Simulation summary

formula; case; method; remark; min. d(Ru–Ru), intracluster [Å]; shortest adsorbate–O(surface) distance [Å]; Bader net charge on the supported cluster (positive = electron-deficient) [e]; net Hirshfeld spin moment of the cluster [μ_B]; binding energy of the cluster to the surface, relative to the free cluster in the same frozen geometry (positive if bound) [eV]
adsorbed 6-atom Ru cluster on hydroxylated monoclinic-phase HfO2(-111) carrying 2.3 terminal and 2.3 bridging OH per nm²; lowest in energy among the heaped or upright isomers; r2SCAN+rVV10; -; 2.26; 2.10; 0.27; 3.8; 6.25
Ru_5 on α-cristobalite SiO2(101) with 4.9 Cl/nm²; lowest in energy among the heaped or upright isomers; r2SCAN+rVV10; the heaped form may be barely stable, or a saddle; 2.24; 2.36; 0.08; 0.0; 1.78